La3Au3Al4Ga2 (space group Cm, No. 8)
functional: PET-OMat-S (machine-learned potential)
V/N: 23 Å³/atom